## m-HfO₂(-111) with surface hydroxyls present as bridging OH (2.3 nm⁻²) and terminal OH (2.3 nm⁻²), reaction MoO2Cl2 → MoO2Cl* + Cl*, A = 1.31 nm², P = 10 Pa
transition-state theory on HSE06-D3(BJ)//r2SCAN+rVV10 results
remark: r2SCAN+rVV10 missed its lab check on sticking probabilities; no saddle was found; other bonds change too; the product can fall back, so it assumes a further step that takes 1 s
log10(net TOF / s⁻¹) at 150 °C, without competing reactions: -0.7
log10(net TOF / s⁻¹) at 250 °C, without competing reactions: -0.3
log10(net TOF / s⁻¹) at 350 °C, without competing reactions: -0.1
log10(net TOF / s⁻¹) at 450 °C, without competing reactions: 0.1

## gas-phase reaction MoOCl4 + Si(OH)(OSiH3)3 → MoO(OSi(OSiH3)3)Cl3 + HCl, second reactant: a molecular model of a lone silanol; surface modeled: silica
transition-state theory with Eckart tunneling on ωB97M-V//ωB97X-D3(BJ) results
remark: not checked against measurements
base-10 logarithm of the high-pressure-limit probability of reaction per collision at 100 °C: -8.0
base-10 logarithm of the high-pressure-limit probability of reaction per collision at 200 °C: -7.9
base-10 logarithm of the high-pressure-limit probability of reaction per collision at 300 °C: -7.8
base-10 logarithm of the high-pressure-limit probability of reaction per collision at 400 °C: -7.7

## amorphous SiO₂ with 4.1 OH/nm², reaction O-H* + Hf(OtBu)4 → O-Hf(OtBu)3* + tBuOH (Hf(OtBu)4 = tetrakis(tert-butoxo)hafnium) at a full inhibitor layer of acetic acid (bound by AcOH + OH* → C2H3O2* + H2O; 3.4 per nm²), 1.45 nm² surface unit cell
optB88-vdW//r2SCAN+rVV10 results
remark: not checked against measurements; an unconfirmed saddle; one patch of a glass that a learned potential made; the slab has a lower form
ETS − E(separated reactants): -0.86 eV
transition-state energy relative to the adsorbed state: 0.72 eV

## a-InGaZnO₄, O atom (bonded to 3 In and 1 Zn at 2.06 to 2.24 Å), defect-free quenched configuration #8
r²SCAN results
remark: such values missed their lab check; a learned potential made the glass; the sign means little, as η is near 1
¹⁷O quadrupole coupling C_Q (eQV_zz/h): -3.03 MHz
EFG tensor asymmetry: 0.98